[transition-state theory on PBE0-D3(BJ) on r2SCAN+rVV10 geometries] amorphous carbon-doped silicon oxide (SiCOH) with a methyl/Si molar ratio of two thirds (represented by Si27C18O45H54), one HF molecule (remark: not checked against measurements; the glass is a bond-switching model; may hold only below about 10^3 Pa; uncertain by an order of magnitude or more; a real film may be far more permeable; in some cells what the saddle joins is unconfirmed, or a lower path may be missing, or the top is approximate, as no saddle converged, or the gas only turns or shifts at the saddle, or one of the path's saddles is unconfirmed, so the barrier may be too low): common logarithm of the infinite-dilution permeability in mol m⁻¹ s⁻¹ Pa⁻¹ at T = 25 °C (median of 5 supercells) = -11.4
[transition-state theory on r2SCAN+rVV10] low-density amorphous SiO2 network, one He atom, at the migration bottleneck of one glass model, inside a ring with 9 Si and 9 O members, centred 2.86 Å from the nearest atom before gas insertion, tightest contact 2.88 Å from guest He to host O (remark: not checked against measurements; the glass is a bond-switching model; may be far too high, as there is hardly a barrier; uncertain by an order of magnitude or more; a real film may be far more permeable): log₁₀ gas permeability in mol·m/(m²·s·Pa), that cell, dilute limit, 25 °C = -12.4, log₁₀ gas permeability in mol·m/(m²·s·Pa), that cell, dilute limit, 200 °C = -12.4, log₁₀ gas permeability in mol·m/(m²·s·Pa), that cell, dilute limit, 400 °C = -12.3, log₁₀ gas permeability in mol·m/(m²·s·Pa), that cell, dilute limit, 900 °C = -12.3
[transition-state theory on r2SCAN+rVV10] HfAl2O5 glass, one He atom (remark: not checked against measurements; a learned potential made the glass; uncertain by an order of magnitude or more; a real film may be far more permeable): common logarithm of the infinite-dilution permeability in mol m⁻¹ s⁻¹ Pa⁻¹ at T = 25 °C (median of 5 supercells) = -41.6, common logarithm of the infinite-dilution permeability in mol m⁻¹ s⁻¹ Pa⁻¹ at T = 200 °C (median of 5 supercells) = -31.2, common logarithm of the infinite-dilution permeability in mol m⁻¹ s⁻¹ Pa⁻¹ at T = 400 °C (median of 5 supercells) = -26.0
[transition-state theory on r2SCAN on r2SCAN+rVV10 geometries] amorphous SiO_x network with stoichiometry x = 1.75 (represented by Si40O70), one Ar atom (remark: not checked against measurements; the glass is a bond-switching model; uncertain by an order of magnitude or more; a real film may be far more permeable): common logarithm of the infinite-dilution permeability in mol m⁻¹ s⁻¹ Pa⁻¹ at T = 200 °C (median of 5 supercells) = -29.1, common logarithm of the infinite-dilution permeability in mol m⁻¹ s⁻¹ Pa⁻¹ at T = 400 °C (median of 5 supercells) = -24.6, common logarithm of the infinite-dilution permeability in mol m⁻¹ s⁻¹ Pa⁻¹ at T = 900 °C (median of 5 supercells) = -20.1
[transition-state theory on r2SCAN+rVV10] a-SiO2 with OH:Si = 1:6 (Si36O75H6 cell), one CO2 molecule, at the migration bottleneck of one glass model, centred 0.7 Å from the nearest atom before gas insertion, tightest contact 1.97 Å from guest O to host H (remark: not checked against measurements; the glass is a bond-switching model; may hold only below about 10^4 Pa; a lower path may be missing; uncertain by an order of magnitude or more; a real film may be far more permeable): log₁₀ gas permeability in mol·m/(m²·s·Pa), that cell, dilute limit, 25 °C = -24.1
[transition-state theory on PBE0-D3(BJ) on r2SCAN+rVV10 geometries] hydrogenated amorphous silicon, with 10% H (modelled as H12Si108), one Ar atom (remark: not checked against measurements; a learned potential made the glass; uncertain by an order of magnitude or more; a real film may be far more permeable): common logarithm of the infinite-dilution permeability in mol m⁻¹ s⁻¹ Pa⁻¹ at T = 25 °C (median of 5 supercells) = -80.2, common logarithm of the infinite-dilution permeability in mol m⁻¹ s⁻¹ Pa⁻¹ at T = 200 °C (median of 5 supercells) = -55.8, common logarithm of the infinite-dilution permeability in mol m⁻¹ s⁻¹ Pa⁻¹ at T = 400 °C (median of 5 supercells) = -43.5
[transition-state theory on r2SCAN+rVV10] amorphous SiOCN network in which 11% of the atoms are hydrogen (simulation cell Si40O40N18C10H14), one Xe atom, bottleneck of one cell, ring = 7 Si + 2 N + 5 O, d(bottleneck center–nearest atom) = 1.79 Å in the unperturbed host, guest–host d_min = 2.66 Å for Xe···O (remark: not checked against measurements; the glass is a bond-switching model; uncertain by an order of magnitude or more; a real film may be far more permeable): log₁₀ gas permeability in mol·m/(m²·s·Pa), that cell, dilute limit, 200 °C = -65.1, log₁₀ gas permeability in mol·m/(m²·s·Pa), that cell, dilute limit, 400 °C = -50.1
[transition-state theory on r2SCAN+rVV10] 7 at.% F-doped silica glass (SiOF) modeled as Si36F8O68, one Ne atom, at the migration bottleneck of one glass model, inside a ring with 7 Si and 7 O members, centred 2.04 Å from the nearest atom before gas insertion, tightest contact 2.49 Å from guest Ne to host O (remark: not checked against measurements; the glass is a bond-switching model; uncertain by an order of magnitude or more; a real film may be far more permeable): log₁₀ gas permeability in mol·m/(m²·s·Pa), that cell, dilute limit, 25 °C = -17.2, log₁₀ gas permeability in mol·m/(m²·s·Pa), that cell, dilute limit, 200 °C = -15.9, log₁₀ gas permeability in mol·m/(m²·s·Pa), that cell, dilute limit, 400 °C = -15.2, log₁₀ gas permeability in mol·m/(m²·s·Pa), that cell, dilute limit, 900 °C = -14.5
[transition-state theory on r2SCAN+rVV10] Si4O5N2 glass, one Cl2 molecule, bottleneck of one cell, ring = 8 Si + 3 N + 5 O, d(bottleneck center–nearest atom) = 2.13 Å in the unperturbed host, guest–host d_min = 2.57 Å for Cl···O (remark: not checked against measurements; a learned potential made the glass; for the intact gas, which may also react with the glass; uncertain by an order of magnitude or more; a real film may be far more permeable): log₁₀ gas permeability in mol·m/(m²·s·Pa), that cell, dilute limit, 25 °C = -89.6, log₁₀ gas permeability in mol·m/(m²·s·Pa), that cell, dilute limit, 200 °C = -62.7, log₁₀ gas permeability in mol·m/(m²·s·Pa), that cell, dilute limit, 400 °C = -49.0, log₁₀ gas permeability in mol·m/(m²·s·Pa), that cell, dilute limit, 900 °C = -35.0
[transition-state theory on r2SCAN+rVV10] organosilicate glass (SiCOH) with CH2 as a quarter of its bridges (modelled as Si32C16O48H32), one HCl molecule, at one cell's bottleneck, in a ring of 10 Si, 3 C and 7 O atoms, centred 1.3 Å from the nearest atom of the undisturbed glass, closest contact H to O 1.71 Å (remark: not checked against measurements; the glass is a bond-switching model; may hold only below about 10^4 Pa; the top is approximate, as no saddle converged; uncertain by an order of magnitude or more; a real film may be far more permeable): log₁₀ gas permeability in mol·m/(m²·s·Pa), that cell, dilute limit, 25 °C = -35.2
[transition-state theory on r2SCAN+rVV10] Si28B6P4O75 model of BPSG with three B and two P for every 14 Si, one NO molecule, bottleneck ring of one model cell (5 Si, 3 B, 2 P, 10 O), center-to-nearest-atom distance 1.93 Å in the undisturbed glass, minimum contact distance 2.33 Å (N···O) (remark: not checked against measurements; the glass is a bond-switching model; the search can miss sites where the gas takes an electron or reacts; uncertain by an order of magnitude or more; a real film may be far more permeable): log₁₀ gas permeability in mol·m/(m²·s·Pa), that cell, dilute limit, 25 °C = -27.6, log₁₀ gas permeability in mol·m/(m²·s·Pa), that cell, dilute limit, 200 °C = -23.0, log₁₀ gas permeability in mol·m/(m²·s·Pa), that cell, dilute limit, 400 °C = -20.7, log₁₀ gas permeability in mol·m/(m²·s·Pa), that cell, dilute limit, 900 °C = -18.1
[transition-state theory on rev-vdW-DF2 on r2SCAN+rVV10 geometries] a-SiN:H ([H] = 20 at.%, cell composition Si44N62H26), one N2 molecule (remark: not checked against measurements; the glass is a bond-switching model; for the intact gas, which may also react with the glass; uncertain by an order of magnitude or more; a real film may be far more permeable): common logarithm of the infinite-dilution permeability in mol m⁻¹ s⁻¹ Pa⁻¹ at T = 25 °C (median of 5 supercells) = -63.8, common logarithm of the infinite-dilution permeability in mol m⁻¹ s⁻¹ Pa⁻¹ at T = 200 °C (median of 5 supercells) = -46.0, common logarithm of the infinite-dilution permeability in mol m⁻¹ s⁻¹ Pa⁻¹ at T = 400 °C (median of 5 supercells) = -36.9
[transition-state theory on r2SCAN+rVV10] a-SiC:H with 42 at.% H (modeled as Si40C44H60), one NO molecule, at the migration bottleneck of one glass model, centred 1.58 Å from the nearest atom before gas insertion, tightest contact 1.41 Å from guest N to host H (remark: not checked against measurements; the glass is a bond-switching model; the search can miss sites where the gas takes an electron or reacts; for the intact gas, which may also react with the glass; what the saddle joins is unconfirmed; the gas is partly an ion, which semilocal DFT favours; the top is approximate, as no saddle converged; uncertain by an order of magnitude or more; a real film may be far more permeable): log₁₀ gas permeability in mol·m/(m²·s·Pa), that cell, dilute limit, 25 °C = -25.5, log₁₀ gas permeability in mol·m/(m²·s·Pa), that cell, dilute limit, 200 °C = -21.9, log₁₀ gas permeability in mol·m/(m²·s·Pa), that cell, dilute limit, 400 °C = -20.0
[transition-state theory on r2SCAN+rVV10] phosphosilicate glass with one P to eight Si (modelled as Si32P4O74), one NO molecule, at one cell's bottleneck, in a ring of 12 Si, 1 P and 13 O atoms, centred 2.22 Å from the nearest atom of the undisturbed glass, closest contact O to O 2.51 Å (remark: not checked against measurements; the glass is a bond-switching model; the search can miss sites where the gas takes an electron or reacts; uncertain by an order of magnitude or more; a real film may be far more permeable): log₁₀ gas permeability in mol·m/(m²·s·Pa), that cell, dilute limit, 25 °C = -25.3, log₁₀ gas permeability in mol·m/(m²·s·Pa), that cell, dilute limit, 200 °C = -21.6, log₁₀ gas permeability in mol·m/(m²·s·Pa), that cell, dilute limit, 400 °C = -19.7, log₁₀ gas permeability in mol·m/(m²·s·Pa), that cell, dilute limit, 900 °C = -17.6
[transition-state theory on r2SCAN+rVV10] OSG network (SiCOH) of composition Si30C10O55H30 with a third as many CH3 groups as silicon atoms, one NO molecule, at the migration bottleneck of one glass model, centred 1.45 Å from the nearest atom before gas insertion, tightest contact 2.37 Å from guest N to host H (remark: not checked against measurements; the glass is a bond-switching model; the search can miss sites where the gas takes an electron or reacts; uncertain by an order of magnitude or more; a real film may be far more permeable): log₁₀ gas permeability in mol·m/(m²·s·Pa), that cell, dilute limit, 25 °C = -21.5, log₁₀ gas permeability in mol·m/(m²·s·Pa), that cell, dilute limit, 200 °C = -19.1, log₁₀ gas permeability in mol·m/(m²·s·Pa), that cell, dilute limit, 400 °C = -17.8
[transition-state theory on rev-vdW-DF2 on r2SCAN+rVV10 geometries] H-free amorphous silicon oxycarbide with 9 at.% C (Si42C10O64 model), one Xe atom (remark: not checked against measurements; the glass is a bond-switching model; uncertain by an order of magnitude or more; a real film may be far more permeable; in some cells the top is approximate, as no saddle converged): common logarithm of the infinite-dilution permeability in mol m⁻¹ s⁻¹ Pa⁻¹ at T = 200 °C (median of 5 supercells) = -37.5, common logarithm of the infinite-dilution permeability in mol m⁻¹ s⁻¹ Pa⁻¹ at T = 400 °C (median of 5 supercells) = -30.6, common logarithm of the infinite-dilution permeability in mol m⁻¹ s⁻¹ Pa⁻¹ at T = 900 °C (median of 5 supercells) = -23.6
[transition-state theory on r2SCAN on r2SCAN+rVV10 geometries] amorphous organosilicate dielectric (SiCOH) containing one -CH3 group per silicon atom (simulated as Si22C22O33H66), one Ne atom (remark: not checked against measurements; the glass is a bond-switching model; uncertain by an order of magnitude or more; a real film may be far more permeable; in some cells the gas only turns or shifts at the saddle, or what the saddle joins is unconfirmed, or the barrier is only a lower bound for its path, or one of the path's saddles is unconfirmed, so the barrier may be too low): common logarithm of the infinite-dilution permeability in mol m⁻¹ s⁻¹ Pa⁻¹ at T = 25 °C (median of 5 supercells) = -17.1, common logarithm of the infinite-dilution permeability in mol m⁻¹ s⁻¹ Pa⁻¹ at T = 200 °C (median of 5 supercells) = -15.6, common logarithm of the infinite-dilution permeability in mol m⁻¹ s⁻¹ Pa⁻¹ at T = 400 °C (median of 5 supercells) = -14.9
[transition-state theory on r2SCAN+rVV10] a-C:H (36 at.% H, C96H54), one NO molecule, one simulation cell's bottleneck, ring of 26 C atoms, centered 1.38 Å from the closest atom of the pristine glass, closest contact N···H = 1.56 Å (remark: not checked against measurements; the glass is a bond-switching model; the search can miss sites where the gas takes an electron or reacts; may hold only below about 10^5 Pa; the barrier is only a lower bound for its path; uncertain by an order of magnitude or more; a real film may be far more permeable): log₁₀ gas permeability in mol·m/(m²·s·Pa), that cell, dilute limit, 25 °C = -42.0
[transition-state theory on rev-vdW-DF2 on r2SCAN+rVV10 geometries] a-SiCN:H (39 at.% H, Si36N22C28H54), one NH3 molecule (remark: not checked against measurements; the glass is a bond-switching model; uncertain by an order of magnitude or more; a real film may be far more permeable; in some cells a lower path may be missing): common logarithm of the infinite-dilution permeability in mol m⁻¹ s⁻¹ Pa⁻¹ at T = 200 °C (median of 5 supercells) = -19.4, common logarithm of the infinite-dilution permeability in mol m⁻¹ s⁻¹ Pa⁻¹ at T = 400 °C (median of 5 supercells) = -18.1
[transition-state theory on r2SCAN+rVV10] amorphous HfO2, one He atom (remark: not checked against measurements; a learned potential made the glass; uncertain by an order of magnitude or more; a real film may be far more permeable; in some cells the top is approximate, as no saddle converged): common logarithm of the infinite-dilution permeability in mol m⁻¹ s⁻¹ Pa⁻¹ at T = 25 °C (median of 5 supercells) = -47.5, common logarithm of the infinite-dilution permeability in mol m⁻¹ s⁻¹ Pa⁻¹ at T = 200 °C (median of 5 supercells) = -34.9, common logarithm of the infinite-dilution permeability in mol m⁻¹ s⁻¹ Pa⁻¹ at T = 400 °C (median of 5 supercells) = -28.6
[transition-state theory on r2SCAN+rVV10] HfSiO4 glass, one He atom, bottleneck of one cell, ring = 2 Hf + 4 Si + 6 O, d(bottleneck center–nearest atom) = 1.93 Å in the unperturbed host, guest–host d_min = 2.18 Å for He···O (remark: not checked against measurements; a learned potential made the glass; uncertain by an order of magnitude or more; a real film may be far more permeable): log₁₀ gas permeability in mol·m/(m²·s·Pa), that cell, dilute limit, 25 °C = -22.1, log₁₀ gas permeability in mol·m/(m²·s·Pa), that cell, dilute limit, 200 °C = -18.8, log₁₀ gas permeability in mol·m/(m²·s·Pa), that cell, dilute limit, 400 °C = -17.2, log₁₀ gas permeability in mol·m/(m²·s·Pa), that cell, dilute limit, 900 °C = -15.4
[transition-state theory on PBE0-D3(BJ) on r2SCAN+rVV10 geometries] Al2O3 glass, one H2O molecule (remark: not checked against measurements; a learned potential made the glass; for the intact gas, which may also react with the glass; may be too low, as a cell with no path isn't counted; uncertain by an order of magnitude or more; a real film may be far more permeable; in some cells the gas reacts beyond the saddle, or a lower path may be missing): log10 of the permeability in mol/(m s Pa) (dilute gas, 200 °C, median from one cell) = -39.1, log10 of the permeability in mol/(m s Pa) (dilute gas, 400 °C, median from one cell) = -32.3
[transition-state theory on PBE0-D3(BJ) on r2SCAN+rVV10 geometries] Si2N2O glass, one H2O molecule (remark: not checked against measurements; a learned potential made the glass; for the intact gas, which may also react with the glass; uncertain by an order of magnitude or more; a real film may be far more permeable; in some cells the gas reacts beyond the saddle): common logarithm of the infinite-dilution permeability in mol m⁻¹ s⁻¹ Pa⁻¹ at T = 200 °C (median of 5 supercells) = -45.7, common logarithm of the infinite-dilution permeability in mol m⁻¹ s⁻¹ Pa⁻¹ at T = 400 °C (median of 5 supercells) = -37.1, common logarithm of the infinite-dilution permeability in mol m⁻¹ s⁻¹ Pa⁻¹ at T = 900 °C (median of 5 supercells) = -28.2